Relaxed structures from a DFT study of these cases:
- the reaction Cu(Me2amd)* + Cl* + H(Me2amd)(g) → Cu(Me2amd)2* + HCl(g) (Me2amd = N,N'-dimethylacetamidinate) at a top Cu atom (originally bonded to 4 Cl) on CuCl2(001)
- the reaction Cu(Me2amd)2* → Cu vacancy + Cu(Me2amd)2(g) (Me2amd = N,N'-dimethylacetamidinate) at a top Cu atom (originally bonded to 4 Cl) on CuCl2(001)
- the reaction Cu* + 2 Cl* → Cu vacancy + CuCl2(g) at a top Cu atom (originally bonded to 4 Cl) on CuCl2(001)
- the reaction Cu* + 2 Cl* + 2 H(Me2amd)(g) → Cu vacancy + Cu(Me2amd)2(g) + 2 HCl(g) (Me2amd = N,N'-dimethylacetamidinate) at a top Cu atom (originally bonded to 4 Cl) on CuCl2(001)
- the etch reaction CuCl2(s) + 2 H(Me2amd)(g) → Cu(Me2amd)2(g) + 2 HCl(g) (Me2amd = N,N'-dimethylacetamidinate) of bulk CuCl2 (C2/m)
- a top Cu atom (originally bonded to 4 Cl) carrying 1 Me2amd (the surface has 1 Cl fewer; Me2amd = N,N'-dimethylacetamidinate) on CuCl2(001)
- a top Cu atom (originally bonded to 4 Cl) carrying 2 Me2amd (the surface has 2 Cl fewer; Me2amd = N,N'-dimethylacetamidinate) on CuCl2(001)

They can include metastable forms and reference structures, such as a clean host or a free molecule. Learned potentials proposed many of the starting structures, and made any amorphous part.

A slab (C8Cl58Cu30H18N4, net moment 28 μB), relaxed in r2SCAN+rVV10 with the first 30 atoms held:
118
Lattice="13.0369 0 0 -2.5868 12.7777 0 0 0 27.5" pbc="T T F"
Cl 9.778 0.508 6
Cl 6.129 1.36 6
Cl 2.48 2.212 6.001
Cl 11.868 3.064 6
Cl 8.219 3.916 6
Cl 4.57 4.767 6.001
Cl 0.921 5.619 6
Cl 10.309 6.471 6
Cl 6.66 7.323 6.001
Cl 3.011 8.175 6
Cl -0.638 9.027 6
Cl 8.75 9.879 6
Cl 5.101 10.73 6
Cl 1.452 11.582 6
Cl -2.197 12.434 6.001
Cu 4.473 0.582 7.36
Cu 0.824 1.434 7.36
Cu 10.212 2.286 7.36
Cu 6.563 3.138 7.36
Cu 2.914 3.989 7.36
Cu -0.735 4.841 7.36
Cu 8.653 5.693 7.36
Cu 5.004 6.545 7.36
Cu 1.355 7.397 7.36
Cu 10.743 8.249 7.36
Cu 7.094 9.1 7.36
Cu 3.445 9.952 7.36
Cu -0.204 10.804 7.36
Cu 9.184 11.656 7.36
Cu 5.535 12.508 7.36
Cl 12.205 0.654 8.72
Cl 8.561 1.505 8.721
Cl 4.912 2.356 8.714
Cl 1.248 3.215 8.712
Cl 10.642 4.067 8.718
Cl 6.997 4.916 8.72
Cl 3.352 5.763 8.723
Cl -0.299 6.621 8.722
Cl 9.086 7.474 8.719
Cl 5.443 8.319 8.724
Cl 1.785 9.176 8.716
Cl -1.86 10.026 8.723
Cl 7.533 10.871 8.726
Cl 3.881 11.732 8.717
Cl 0.229 12.582 8.72
Cl 3.369 3.445 11.593
Cl 10.622 1.975 11.746
Cl -0.362 4.558 11.694
Cl 1.869 7.071 11.726
Cl 3.756 9.725 11.677
Cl 0.176 10.466 11.746
Cl 6.016 12.169 11.745
Cl 4.879 0.23 11.765
Cl 1.196 1.042 11.781
Cl 6.998 2.789 11.756
Cl 8.943 5.469 11.752
Cl 11.098 7.925 11.768
Cl 9.493 11.326 11.824
Cl 5.467 6.305 11.987
Cu 3.552 5.492 12.598
Cu 1.71 2.906 13.023
Cu 7.163 4.783 12.974
Cu 2.129 8.966 13.004
Cu 8.931 1.223 13.075
Cu 5.286 2.045 13.058
Cu 11.077 3.738 13.099
Cu 0.115 6.31 13.052
Cu -1.539 9.758 13.06
Cu 0.614 12.271 13.096
Cu 12.584 0.351 13.187
Cu 9.512 7.087 13.208
Cu 7.787 10.861 13.169
Cu 4.425 11.278 13.192
Cl 6.228 9.731 14.16
Cl 2.147 4.816 14.252
Cl 5.733 3.801 14.435
Cl 11.481 5.559 14.441
Cl 0.567 8.079 14.422
Cl 9.826 8.985 14.405
Cl 7.353 0.373 14.48
Cl 3.663 1.26 14.48
Cl 0.06 2.234 14.45
Cl 9.419 2.971 14.458
Cl 2.664 10.581 14.508
Cl -1.02 11.466 14.485
Cl 7.931 6.287 14.651
Cl 8.436 12.474 14.684
H 5.035 6.961 15.538
H 3.714 4.538 16.297
H 7.578 9.008 16.268
H 11.214 7.507 16.512
C 4.806 7.114 16.599
H 7.587 2.941 16.679
H 10.008 4.42 16.669
H 3.74 6.914 16.752
H 4.997 8.157 16.843
H 4.307 3.136 17.184
C 4.174 4.213 17.229
H 8.892 9.702 17.209
C 8.009 9.064 17.271
C 5.451 4.927 17.471
N 5.598 6.261 17.46
C 10.847 7.785 17.502
H 10.795 8.87 17.548
H 6.199 2.36 17.594
C 7.049 3.045 17.627
H 11.267 5.19 17.625
Cu 7.48 6.069 17.641
C 10.24 4.819 17.662
N 6.617 4.403 17.827
C 9.522 7.162 17.753
N 8.337 7.755 17.768
H 7.274 9.528 17.931
H 3.484 4.453 18.043
N 9.323 5.866 18.042
H -1.47 7.426 18.239
H 7.713 2.749 18.439
H 10.179 4.003 18.382

A slab (C8Cl58Cu30H18N4, net moment 28 μB), relaxed in r2SCAN+rVV10 with the first 30 atoms held:
118
Lattice="13.0369 0 0 -2.5868 12.7777 0 0 0 27.5" pbc="T T F"
Cl 9.778 0.508 6
Cl 6.129 1.36 6
Cl 2.48 2.212 6.001
Cl 11.868 3.064 6
Cl 8.219 3.916 6
Cl 4.57 4.767 6.001
Cl 0.921 5.619 6
Cl 10.309 6.471 6
Cl 6.66 7.323 6.001
Cl 3.011 8.175 6
Cl -0.638 9.027 6
Cl 8.75 9.879 6
Cl 5.101 10.73 6
Cl 1.452 11.582 6
Cl -2.197 12.434 6.001
Cu 4.473 0.582 7.36
Cu 0.824 1.434 7.36
Cu 10.212 2.286 7.36
Cu 6.563 3.138 7.36
Cu 2.914 3.989 7.36
Cu -0.735 4.841 7.36
Cu 8.653 5.693 7.36
Cu 5.004 6.545 7.36
Cu 1.355 7.397 7.36
Cu 10.743 8.249 7.36
Cu 7.094 9.1 7.36
Cu 3.445 9.952 7.36
Cu -0.204 10.804 7.36
Cu 9.184 11.656 7.36
Cu 5.535 12.508 7.36
Cl 12.189 0.676 8.699
Cl 8.56 1.499 8.727
Cl 4.907 2.355 8.72
Cl 1.258 3.213 8.721
Cl 10.644 4.062 8.717
Cl 6.994 4.913 8.714
Cl 3.346 5.767 8.715
Cl -0.303 6.62 8.719
Cl 9.08 7.476 8.715
Cl 5.447 8.319 8.726
Cl 1.791 9.174 8.719
Cl -1.864 10.029 8.712
Cl 7.532 10.874 8.727
Cl 3.892 11.722 8.732
Cl 0.229 12.582 8.719
Cl 9.7 11.51 11.545
Cl 6.918 2.725 11.747
Cl 9.012 5.279 11.652
Cl 11.051 7.923 11.671
Cl 0.144 10.466 11.705
Cl 4.887 0.17 11.781
Cl 1.254 1.179 11.767
Cl 10.543 1.91 11.804
Cl 3.344 3.692 11.813
Cl -0.441 4.519 11.752
Cl 5.434 6.141 11.809
Cl 1.716 7.045 11.775
Cl 3.825 9.57 11.839
Cl 6.171 11.831 12.018
Cu -1.735 9.844 12.832
Cu 7.137 4.704 12.878
Cu 9.343 7.114 12.936
Cu 8.035 10.929 12.979
Cu 12.596 0.406 13.105
Cu 5.222 2.017 13.075
Cu 1.647 2.957 13.107
Cu 10.921 3.763 13.101
Cu 0.009 6.304 13.082
Cu 4.185 11.366 13.121
Cu 0.559 12.214 13.081
Cu 9.007 1.074 13.248
Cu 3.779 5.544 13.17
Cu 2.256 8.718 13.232
Cl 9.275 9.206 13.926
Cl 7.754 6.363 14.331
Cl 11.34 5.585 14.442
Cl 0.397 8.082 14.437
Cl -1.174 11.424 14.383
Cl 7.305 0.305 14.526
Cl 3.609 1.187 14.478
Cl -0.005 2.189 14.478
Cl 9.33 2.959 14.505
Cl 5.719 3.747 14.469
Cl 2.025 4.735 14.454
Cl 2.518 10.62 14.503
Cl 8.395 12.479 14.626
Cl 4.035 7.246 14.659
H 5.751 9.52 15.533
H 2.227 8.897 16.426
H 4.006 4.054 16.46
H 0.695 6.132 16.547
H 8.762 7.555 16.517
C 5.61 9.734 16.599
H 6.912 4.735 16.72
H 8.233 9.226 16.74
H 4.621 10.168 16.734
H 6.344 10.486 16.907
C 8.213 8.229 17.172
H 2.611 3.645 17.445
C 6.818 7.763 17.391
N 5.729 8.553 17.429
C 3.591 4.128 17.469
H 8.278 5.565 17.461
Cu 4.61 7.01 17.545
C 2.07 8.685 17.486
C 7.218 5.333 17.582
C 1.013 5.86 17.556
H 1 8.511 17.626
H 0.885 4.787 17.678
N 6.433 6.534 17.675
C 2.421 6.279 17.774
N 3.494 5.501 17.892
N 2.832 7.543 17.912
H 8.726 8.261 18.138
H 2.369 9.558 18.065
H 4.246 3.584 18.151
H 0.364 6.381 18.262
H 7.082 4.731 18.483

A slab (C8Cl58Cu30H18N4, net moment 28 μB), relaxed in r2SCAN+rVV10 with the first 30 atoms held:
118
Lattice="13.0369 0 0 -2.5868 12.7777 0 0 0 27.5" pbc="T T F"
Cl 9.778 0.508 6
Cl 6.129 1.36 6
Cl 2.48 2.212 6.001
Cl 11.868 3.064 6
Cl 8.219 3.916 6
Cl 4.57 4.767 6.001
Cl 0.921 5.619 6
Cl 10.309 6.471 6
Cl 6.66 7.323 6.001
Cl 3.011 8.175 6
Cl -0.638 9.027 6
Cl 8.75 9.879 6
Cl 5.101 10.73 6
Cl 1.452 11.582 6
Cl -2.197 12.434 6.001
Cu 4.473 0.582 7.36
Cu 0.824 1.434 7.36
Cu 10.212 2.286 7.36
Cu 6.563 3.138 7.36
Cu 2.914 3.989 7.36
Cu -0.735 4.841 7.36
Cu 8.653 5.693 7.36
Cu 5.004 6.545 7.36
Cu 1.355 7.397 7.36
Cu 10.743 8.249 7.36
Cu 7.094 9.1 7.36
Cu 3.445 9.952 7.36
Cu -0.204 10.804 7.36
Cu 9.184 11.656 7.36
Cu 5.535 12.508 7.36
Cl 12.212 0.652 8.726
Cl 8.57 1.494 8.734
Cl 4.912 2.359 8.722
Cl 1.261 3.21 8.725
Cl 10.65 4.056 8.722
Cl 7.007 4.908 8.719
Cl 3.34 5.774 8.711
Cl -0.308 6.617 8.717
Cl 9.085 7.473 8.72
Cl 5.447 8.321 8.716
Cl 1.746 9.197 8.683
Cl -1.866 10.031 8.717
Cl 7.538 10.875 8.73
Cl 3.888 11.728 8.726
Cl 0.23 12.586 8.718
Cl 3.567 9.43 11.4
Cl 4.924 0.277 11.739
Cl 7.051 2.755 11.746
Cl 5.502 6.1 11.656
Cl 1.648 6.941 11.689
Cl 11.1 7.986 11.729
Cl 0.145 10.546 11.717
Cl 3.401 3.648 11.767
Cl -0.415 4.438 11.831
Cl 9.091 5.387 11.756
Cl 1.278 1.143 11.859
Cl 10.663 1.853 11.893
Cl 9.573 11.455 11.996
Cl 6.649 9.822 12.253
Cu 7.186 4.843 12.886
Cu 4.64 10.604 12.911
Cu 8.663 1.69 12.958
Cu 5.241 2.114 13.014
Cu 3.847 5.565 13.036
Cu 1.71 2.98 13.113
Cu 0.031 6.257 13.106
Cu 9.52 7.159 13.124
Cu 2.249 8.662 13.053
Cu -1.46 9.752 13.102
Cu 0.743 12.229 13.124
Cu 10.97 3.676 13.233
Cu 7.712 11.432 13.299
Cu 12.774 0.41 13.356
Cl 5.642 12.419 13.89
Cl 7.726 6.544 14.329
Cl 2.814 10.568 14.271
Cl 5.781 3.834 14.42
Cl 2.154 4.781 14.404
Cl 4.138 7.314 14.428
Cl 0.505 8.077 14.412
Cl 3.817 1.197 14.532
Cl 11.43 5.55 14.526
Cl 9.941 8.95 14.465
Cl -0.853 11.434 14.546
Cl 0.185 2.231 14.629
Cl 9.374 3.004 14.692
Cl 8.773 12.415 14.973
H 6.316 9.066 15.62
H 2.62 8.766 16.297
H 3.999 3.656 16.438
H 0.706 6.191 16.463
H 7.76 4.656 16.553
H 8.604 8.365 16.689
C 6.048 9.258 16.666
H 5.072 9.741 16.693
H 9.037 6.674 16.97
H 6.776 9.954 17.097
H 2.421 3.476 17.18
C 8.453 7.512 17.347
C 2.391 8.534 17.34
C 3.439 3.824 17.362
C 1.039 5.818 17.433
H 1.304 8.458 17.423
C 7.243 4.726 17.514
H 0.817 4.756 17.488
Cu 4.749 6.609 17.468
C 7.016 7.166 17.459
N 5.999 8.047 17.462
H 6.548 3.892 17.593
C 2.486 6.094 17.619
N 3.476 5.214 17.733
N 6.514 5.963 17.664
N 3.021 7.311 17.759
H 2.741 9.355 17.967
H 3.894 3.222 18.151
H 0.47 6.342 18.203
H 7.976 4.628 18.322
H 8.823 7.782 18.341

A slab (C8Cl58Cu30H18N4, net moment 28 μB), relaxed in r2SCAN+rVV10 with the first 30 atoms held:
118
Lattice="13.0369 0 0 -2.5868 12.7777 0 0 0 27.5" pbc="T T F"
Cl 9.778 0.508 6
Cl 6.129 1.36 6
Cl 2.48 2.212 6.001
Cl 11.868 3.064 6
Cl 8.219 3.916 6
Cl 4.57 4.767 6.001
Cl 0.921 5.619 6
Cl 10.309 6.471 6
Cl 6.66 7.323 6.001
Cl 3.011 8.175 6
Cl -0.638 9.027 6
Cl 8.75 9.879 6
Cl 5.101 10.73 6
Cl 1.452 11.582 6
Cl -2.197 12.434 6.001
Cu 4.473 0.582 7.36
Cu 0.824 1.434 7.36
Cu 10.212 2.286 7.36
Cu 6.563 3.138 7.36
Cu 2.914 3.989 7.36
Cu -0.735 4.841 7.36
Cu 8.653 5.693 7.36
Cu 5.004 6.545 7.36
Cu 1.355 7.397 7.36
Cu 10.743 8.249 7.36
Cu 7.094 9.1 7.36
Cu 3.445 9.952 7.36
Cu -0.204 10.804 7.36
Cu 9.184 11.656 7.36
Cu 5.535 12.508 7.36
Cl 12.197 0.662 8.713
Cl 8.549 1.51 8.714
Cl 4.907 2.357 8.72
Cl 1.261 3.208 8.723
Cl 10.644 4.064 8.715
Cl 6.997 4.914 8.718
Cl 3.352 5.764 8.719
Cl -0.298 6.616 8.721
Cl 9.083 7.476 8.719
Cl 5.446 8.322 8.725
Cl 1.795 9.171 8.722
Cl -1.857 10.023 8.714
Cl 7.532 10.877 8.729
Cl 3.873 11.732 8.717
Cl 0.228 12.582 8.718
Cl 9.746 11.249 11.628
Cl 5.782 12.219 11.589
Cl 4.868 0.233 11.747
Cl 10.548 1.95 11.691
Cl -0.347 4.46 11.735
Cl 9.041 5.346 11.704
Cl 11.176 7.857 11.714
Cl 0.187 10.463 11.736
Cl 1.258 1.068 11.771
Cl 6.934 2.796 11.753
Cl 3.354 3.643 11.838
Cl 1.806 6.998 11.771
Cl 5.439 6.136 11.894
Cl 3.939 9.527 11.86
Cu 7.735 11.691 12.351
Cu 7.187 4.754 12.944
Cu 8.807 1.302 13.008
Cu 4.105 11.434 13.011
Cu 5.223 2.072 13.079
Cu 1.642 2.86 13.111
Cu 11.036 3.677 13.097
Cu 0.11 6.24 13.077
Cu 9.576 7.039 13.111
Cu -1.469 9.662 13.06
Cu 0.6 12.232 13.093
Cu 12.689 0.183 13.155
Cu 3.782 5.498 13.231
Cu 2.374 8.653 13.25
Cl 7.296 0.335 14.42
Cl 7.881 6.344 14.415
Cl 0.513 8.016 14.447
Cl 9.957 8.848 14.424
Cl 2.533 10.62 14.449
Cl 3.644 1.208 14.49
Cl -0.028 2.052 14.457
Cl 9.4 2.92 14.476
Cl 5.752 3.764 14.515
Cl 2.026 4.637 14.475
Cl 11.482 5.469 14.46
Cl -1.039 11.428 14.476
Cl 8.363 12.21 14.458
Cl 4.008 7.222 14.733
H 7.099 8.868 15.59
H 5.001 10.373 15.867
H 6.073 5.655 16.546
H 0.596 5.807 16.495
H 1.634 9.569 16.633
H 3.798 4.769 16.719
C 7.326 8.873 16.66
H 8.164 8.198 16.818
H 7.617 9.889 16.927
C 4.908 10.491 16.95
H 3.93 10.91 17.173
H 7.557 6.193 17.321
H 5.663 11.213 17.28
C 6.122 8.457 17.411
H 2.352 4.202 17.538
C 6.489 6.031 17.487
C 0.581 6.147 17.532
H 0.273 8.85 17.48
H -0.244 6.846 17.645
C 1.313 9.162 17.595
C 3.279 4.762 17.684
N 5.08 9.251 17.671
C 1.882 6.772 17.878
N 5.842 7.247 17.904
Cu 4.005 7.687 17.866
N 2.152 8.065 17.999
H 0.405 5.277 18.166
N 3.011 6.1 18.151
H 6.359 5.273 18.258
H 1.371 9.957 18.34
H 3.904 4.241 18.41

A slab (C8Cl58Cu30H18N4, net moment 28 μB), relaxed in r2SCAN+rVV10 with the first 30 atoms held:
118
Lattice="13.0369 0 0 -2.5868 12.7777 0 0 0 27.5" pbc="T T F"
Cl 9.778 0.508 6
Cl 6.129 1.36 6
Cl 2.48 2.212 6.001
Cl 11.868 3.064 6
Cl 8.219 3.916 6
Cl 4.57 4.767 6.001
Cl 0.921 5.619 6
Cl 10.309 6.471 6
Cl 6.66 7.323 6.001
Cl 3.011 8.175 6
Cl -0.638 9.027 6
Cl 8.75 9.879 6
Cl 5.101 10.73 6
Cl 1.452 11.582 6
Cl -2.197 12.434 6.001
Cu 4.473 0.582 7.36
Cu 0.824 1.434 7.36
Cu 10.212 2.286 7.36
Cu 6.563 3.138 7.36
Cu 2.914 3.989 7.36
Cu -0.735 4.841 7.36
Cu 8.653 5.693 7.36
Cu 5.004 6.545 7.36
Cu 1.355 7.397 7.36
Cu 10.743 8.249 7.36
Cu 7.094 9.1 7.36
Cu 3.445 9.952 7.36
Cu -0.204 10.804 7.36
Cu 9.184 11.656 7.36
Cu 5.535 12.508 7.36
Cl 12.194 0.668 8.709
Cl 8.558 1.502 8.717
Cl 4.902 2.362 8.716
Cl 1.257 3.214 8.719
Cl 10.636 4.071 8.717
Cl 6.997 4.912 8.723
Cl 3.35 5.767 8.719
Cl -0.298 6.616 8.716
Cl 9.083 7.472 8.721
Cl 5.447 8.316 8.727
Cl 1.792 9.172 8.72
Cl -1.863 10.03 8.707
Cl 7.535 10.871 8.73
Cl 3.884 11.727 8.724
Cl 0.229 12.584 8.717
Cl 11.295 7.917 11.629
Cl 9.786 11.364 11.598
Cl 4.882 0.232 11.739
Cl 1.258 1.162 11.728
Cl 10.54 2.012 11.745
Cl 7.031 2.619 11.651
Cl -0.422 4.536 11.747
Cl 0.22 10.524 11.724
Cl 3.299 3.738 11.801
Cl 1.737 7.055 11.784
Cl 3.817 9.619 11.817
Cl 5.932 12.136 11.756
Cl 8.812 5.599 11.882
Cl 5.318 6.287 11.876
Cl 7.308 8.828 12.17
Cu 6.823 4.752 12.445
Cu 9.208 7.715 12.525
Cu 7.781 10.935 12.592
Cu 5.285 2.069 13.013
Cu -1.451 9.723 13.021
Cu 4.14 11.459 13.048
Cu 12.632 0.308 13.052
Cu 8.906 1.232 13.114
Cu 1.614 2.927 13.095
Cu 10.982 3.768 13.133
Cu -0.029 6.352 13.065
Cu 0.598 12.29 13.088
Cu 3.652 5.569 13.207
Cu 2.267 8.751 13.226
Cl 5.771 3.887 14.297
Cl 9.937 8.894 14.338
Cl 8.295 12.321 14.326
Cl 3.672 1.297 14.447
Cl -0.041 2.087 14.439
Cl -1.056 11.501 14.445
Cl 7.305 0.356 14.486
Cl 9.348 2.978 14.493
Cl 1.978 4.675 14.486
Cl 11.423 5.528 14.486
Cl 0.444 8.097 14.463
Cl 2.551 10.657 14.49
Cl 3.907 7.293 14.691
H 6.799 9.17 15.085
H 6.559 6.57 15.348
C 7.045 9.416 16.125
H 4.196 4.567 16.334
H 8.075 9.1 16.285
H 6.978 10.494 16.251
H 4.619 10.792 16.304
C 6.884 6.493 16.392
H 7.952 6.736 16.437
H 0.593 5.986 16.618
H 6.76 5.465 16.726
H 1.718 9.131 16.798
C 6.123 8.693 17.024
N 6.152 7.379 17.271
H 2.978 3.823 17.359
C 3.837 4.497 17.364
C 4.587 10.543 17.365
H 1.06 4.616 17.624
C 0.977 5.7 17.599
Cu 4.282 7.502 17.666
H 0.478 8.252 17.678
N 5.079 9.218 17.666
H 3.558 10.63 17.71
C 2.285 6.358 17.849
C 1.482 8.673 17.764
N 3.488 5.794 17.878
H 5.179 11.279 17.92
H 4.629 4.067 17.979
N 2.448 7.661 18.115
H 0.254 6.022 18.349
H 1.478 9.454 18.525

A slab (C8Cl58Cu30H18N4, net moment 28 μB), relaxed in r2SCAN+rVV10 with the first 30 atoms held:
118
Lattice="13.0369 0 0 -2.5868 12.7777 0 0 0 27.5" pbc="T T F"
Cl 9.778 0.508 6
Cl 6.129 1.36 6
Cl 2.48 2.212 6.001
Cl 11.868 3.064 6
Cl 8.219 3.916 6
Cl 4.57 4.767 6.001
Cl 0.921 5.619 6
Cl 10.309 6.471 6
Cl 6.66 7.323 6.001
Cl 3.011 8.175 6
Cl -0.638 9.027 6
Cl 8.75 9.879 6
Cl 5.101 10.73 6
Cl 1.452 11.582 6
Cl -2.197 12.434 6.001
Cu 4.473 0.582 7.36
Cu 0.824 1.434 7.36
Cu 10.212 2.286 7.36
Cu 6.563 3.138 7.36
Cu 2.914 3.989 7.36
Cu -0.735 4.841 7.36
Cu 8.653 5.693 7.36
Cu 5.004 6.545 7.36
Cu 1.355 7.397 7.36
Cu 10.743 8.249 7.36
Cu 7.094 9.1 7.36
Cu 3.445 9.952 7.36
Cu -0.204 10.804 7.36
Cu 9.184 11.656 7.36
Cu 5.535 12.508 7.36
Cl 12.204 0.655 8.72
Cl 8.562 1.503 8.717
Cl 4.907 2.359 8.705
Cl 1.238 3.222 8.703
Cl 10.638 4.071 8.717
Cl 6.992 4.918 8.721
Cl 3.345 5.767 8.721
Cl -0.298 6.62 8.717
Cl 9.09 7.471 8.723
Cl 5.442 8.319 8.722
Cl 1.792 9.173 8.724
Cl -1.858 10.027 8.721
Cl 7.533 10.872 8.725
Cl 3.884 11.725 8.723
Cl 0.23 12.582 8.719
Cl 3.333 3.417 11.508
Cl 7.023 2.653 11.637
Cl 1.177 1.038 11.711
Cl -0.4 4.605 11.722
Cl 1.8 7.137 11.747
Cl 11.351 7.909 11.717
Cl 4.869 0.209 11.77
Cl 10.594 2.024 11.76
Cl 0.246 10.471 11.79
Cl 5.953 12.208 11.838
Cl 8.791 5.601 11.881
Cl 5.29 6.349 11.85
Cl 3.869 9.668 11.89
Cl 9.54 11.303 11.851
Cl 7.451 8.793 12.004
Cu 6.771 4.761 12.396
Cu 3.344 5.514 12.406
Cu 9.265 7.648 12.611
Cu 5.315 2.047 13.025
Cu 1.694 2.86 12.964
Cu 12.572 0.361 13.118
Cu 8.911 1.272 13.12
Cu 11.019 3.803 13.112
Cu 0.041 6.358 13.1
Cu 2.144 8.98 13.12
Cu -1.487 9.736 13.08
Cu 0.63 12.27 13.127
Cu 7.829 10.63 13.274
Cu 4.447 11.326 13.34
Cl 2.151 4.744 14.186
Cl 5.69 3.902 14.295
Cl 3.626 1.317 14.435
Cl 0.049 2.2 14.41
Cl 9.884 8.897 14.411
Cl 7.256 0.524 14.519
Cl 9.397 3.03 14.475
Cl 11.482 5.543 14.505
Cl 0.603 8.053 14.52
Cl -1.015 11.479 14.496
Cl 2.625 10.645 14.601
Cl 8.392 12.458 14.553
H 6.624 6.965 14.653
Cl 6.187 10.114 14.712
H 4.247 6.857 14.755
H 8.025 6.216 15.457
C 7.116 6.795 15.614
C 4.191 7.263 15.774
H 4.628 8.268 15.752
H 7.378 7.785 15.997
H 3.148 7.352 16.069
H 7.456 3.504 16.387
H 1.749 1.764 16.598
H 5.661 1.866 16.566
C 6.185 6.126 16.553
H 0.904 4.154 16.675
N 4.902 6.46 16.741
H 1.555 5.774 16.919
H 8.482 4.789 17.02
C 7.576 4.21 17.215
Cu 4.603 4.686 17.384
C 1.466 4.786 17.366
N 6.441 5.085 17.351
H 4.572 0.821 17.456
C 5.187 1.719 17.543
C 2.094 1.873 17.629
C 3.079 2.979 17.728
N 2.78 4.269 17.668
N 4.401 2.868 17.922
H 2.515 0.925 17.955
H 7.709 3.655 18.142
H 1.221 2.106 18.24
H 5.972 1.55 18.28
H 0.899 4.9 18.297

A slab (C8Cl58Cu30H18N4, net moment 28 μB), relaxed in r2SCAN+rVV10 with the first 30 atoms held:
118
Lattice="13.0369 0 0 -2.5868 12.7777 0 0 0 27.5" pbc="T T F"
Cl 9.778 0.508 6
Cl 6.129 1.36 6
Cl 2.48 2.212 6.001
Cl 11.868 3.064 6
Cl 8.219 3.916 6
Cl 4.57 4.767 6.001
Cl 0.921 5.619 6
Cl 10.309 6.471 6
Cl 6.66 7.323 6.001
Cl 3.011 8.175 6
Cl -0.638 9.027 6
Cl 8.75 9.879 6
Cl 5.101 10.73 6
Cl 1.452 11.582 6
Cl -2.197 12.434 6.001
Cu 4.473 0.582 7.36
Cu 0.824 1.434 7.36
Cu 10.212 2.286 7.36
Cu 6.563 3.138 7.36
Cu 2.914 3.989 7.36
Cu -0.735 4.841 7.36
Cu 8.653 5.693 7.36
Cu 5.004 6.545 7.36
Cu 1.355 7.397 7.36
Cu 10.743 8.249 7.36
Cu 7.094 9.1 7.36
Cu 3.445 9.952 7.36
Cu -0.204 10.804 7.36
Cu 9.184 11.656 7.36
Cu 5.535 12.508 7.36
Cl 12.204 0.655 8.719
Cl 8.562 1.503 8.718
Cl 4.907 2.36 8.705
Cl 1.238 3.222 8.703
Cl 10.637 4.071 8.717
Cl 6.992 4.918 8.721
Cl 3.345 5.767 8.721
Cl -0.298 6.62 8.717
Cl 9.09 7.471 8.723
Cl 5.442 8.319 8.722
Cl 1.792 9.173 8.724
Cl -1.858 10.028 8.721
Cl 7.533 10.872 8.725
Cl 3.884 11.725 8.723
Cl 0.23 12.583 8.719
Cl 3.331 3.423 11.509
Cl 7.023 2.663 11.638
Cl 1.173 1.045 11.711
Cl -0.403 4.61 11.724
Cl 11.35 7.919 11.713
Cl 4.872 0.218 11.768
Cl 10.588 2.034 11.763
Cl 5.284 6.356 11.844
Cl 1.798 7.143 11.75
Cl 0.249 10.48 11.785
Cl 9.536 11.312 11.849
Cl 5.95 12.215 11.84
Cl 8.789 5.611 11.883
Cl 3.869 9.673 11.893
Cl 7.447 8.8 12.004
Cu 6.767 4.772 12.391
Cu 3.342 5.519 12.408
Cu 9.265 7.66 12.606
Cu 5.313 2.056 13.025
Cu 1.691 2.865 12.966
Cu 12.571 0.367 13.12
Cu 8.906 1.28 13.122
Cu 11.015 3.812 13.114
Cu 0.036 6.366 13.1
Cu 2.142 8.988 13.121
Cu -1.485 9.749 13.071
Cu 0.633 12.28 13.123
Cu 7.825 10.637 13.273
Cu 4.447 11.331 13.345
Cl 2.148 4.75 14.188
Cl 5.687 3.912 14.294
Cl 3.625 1.326 14.434
Cl 0.046 2.206 14.413
Cl 9.885 8.917 14.4
Cl 7.253 0.531 14.521
Cl 9.393 3.038 14.478
Cl 11.475 5.554 14.505
Cl 0.598 8.063 14.519
Cl -1.016 11.491 14.489
Cl 2.621 10.653 14.602
Cl 8.389 12.463 14.553
H 4.259 6.874 14.728
H 6.607 7.096 14.689
Cl 6.189 10.116 14.716
H 7.944 6.111 15.336
C 7.124 6.778 15.597
C 4.184 7.273 15.749
H 4.601 8.286 15.738
H 3.135 7.34 16.032
H 7.535 7.685 16.05
H 7.454 3.529 16.393
C 6.177 6.135 16.54
H 1.761 1.77 16.593
H 5.655 1.9 16.567
H 0.891 4.166 16.676
N 4.897 6.477 16.721
H 1.539 5.789 16.908
H 8.473 4.806 17.052
C 7.563 4.228 17.228
H 4.565 0.849 17.449
Cu 4.592 4.71 17.384
C 1.453 4.803 17.362
N 6.429 5.106 17.357
C 5.18 1.746 17.542
C 2.091 1.891 17.628
C 3.071 3.001 17.729
N 2.769 4.29 17.663
N 4.393 2.893 17.928
H 2.511 0.949 17.97
H 1.208 2.127 18.224
H 7.682 3.665 18.153
H 5.964 1.574 18.28
H 0.888 4.921 18.293
